According to r2SCAN meta-GGA, BeMg$_5$Sb$_2$N$_2$ [P4/mmm] has a volume per atom of 16 A^3/atom.

According to r²SCAN+U+rVV10, W3Mo2Cl15 [C2/m] has a volume per atom of 24 A^3/atom.

At the DFT (PBE) level, CrLaS$_3$ [Pnma] shows a volume per atom of 20 A^3/atom.

According to r2SCAN meta-GGA, full-Heusler HfCo$_2$Si has a volume per atom of 13 A^3/atom.

According to r2SCAN meta-GGA, Mg2NbNi2As3 [Imm2] has a volume per atom of 17 A^3/atom.

At the r2SCAN meta-GGA level, Hf2AlC MAX phase [P63/mmc] shows a volume per atom of 17 A^3/atom.

According to optB86b-vdW, PtCs$_2$Te$_2$ [Immm] has a volume per atom of 37 A^3/atom.

At the r²SCAN+rVV10 level, RhMnP [P4/nmm] shows a volume per atom of 12 A^3/atom.

At the r2SCAN meta-GGA level, Ca2ZnMoO6 [R3] shows a volume per atom of 13 A^3/atom.

At the r²SCAN+U level, CoLiP$_3$O$_9$ [P1] shows a volume per atom of 11 A^3/atom.

According to r²SCAN+U, LiFeO$_5$S [Pnma] has a volume per atom of 11 A^3/atom.

At the DFT (PBE) level, ReP$_2$ [Pnnm] (no spin) shows a volume per atom of 15 A^3/atom.